{"formula": "V10MnCuSi4", "sg": "I-42m", "xc": "PBEsol", "energy of mixing ΔE_mix (reference states: V5MnSi2 and V5CuSi2, both in space group P-4m2) [meV per atom]": -10.60}